the gas-phase dissociative electron attachment e⁻ + P(OH)2 → P(OH)⁻ + OH / PBE0-D3(BJ)//ωB97X-D3(BJ) (remark: not checked against measurements) / thermodynamic energy threshold E_thr at 0 K 3.46 eV
gas-phase dissociative ionization e⁻ + Sn(OH)(dmamp) → Sn(dmamp) + OH⁺ + 2 e⁻, dmamp: 1-dimethylamino-2-methyl-2-propoxo / ωB97M-V//ωB97X-D3(BJ) (remark: not checked against measurements) / thermodynamic energy threshold E_thr at 0 K 17.18 eV
gas-phase dissociative electron attachment e⁻ + ReO3(OMe) → ReO2(OMe) + O⁻ / ωB97M-V//ωB97X-D3(BJ) (remark: not checked against measurements) / thermodynamic energy threshold E_thr at 0 K 4.15 eV
the gas-phase dissociative ionization e⁻ + Ge(GeH3)Cl3 → Ge(GeH3)Cl2⁺ + Cl + 2 e⁻ / PBE0-D3(BJ)//ωB97X-D3(BJ) (remark: not checked against measurements) / thermodynamic energy threshold E_thr at 0 K 11.31 eV